- Ru₂NbGe (I4/mmm, No. 139): DFT-r2SCAN shear modulus G 83 GPa, Young's modulus E 224 GPa
- cubic perovskite cesium cadmium bromide: r2SCAN+rVV10 shear modulus G 16 GPa, Young's modulus E 40 GPa; vs lab value: CsCdBr3 (hexagonal, P63/mmc): shear modulus = 7.7 GPa (G66 component)
- Sn₂(AsO₄)(PO₄)(OH)₂·2H₂O (P1̄, No. 2): DFT-r2SCAN shear modulus G 26 GPa, Young's modulus E 66 GPa
- Mg₃SnN (Pm3̄m, No. 221): DFT-r2SCAN shear modulus G 34 GPa, Young's modulus E 89 GPa
- Ba3Nd2Ag2O5Te2 (Cmc21): DFT-r2SCAN shear modulus G 26 GPa, Young's modulus E 68 GPa
- Ba₃CaMg₂Sn₃ (P4/nmm, No. 129): DFT-r2SCAN shear modulus G 20 GPa, Young's modulus E 50 GPa
- Cs2CaZnCl6 (Fm-3m): r2SCAN+rVV10 shear modulus G 18 GPa, Young's modulus E 47 GPa
- Ti₂₉N₃₀ (P4/m, No. 83): DFT-r2SCAN shear modulus G 198 GPa, Young's modulus E 484 GPa
- SrLa3Si4 (Imm2): r2SCAN+rVV10 shear modulus G 44 GPa, Young's modulus E 108 GPa
- Pt₂AgAu₃ (Cmcm, No. 63): r2SCAN+rVV10 shear modulus G 41 GPa, Young's modulus E 114 GPa
- Gd₁₂Al₁₆Hf₃O₄₈ (R3̄, No. 148): DFT-r2SCAN shear modulus G 90 GPa, Young's modulus E 229 GPa
- V₄B₁₁ (P6/mmm, No. 191): DFT-r2SCAN shear modulus G 168 GPa, Young's modulus E 415 GPa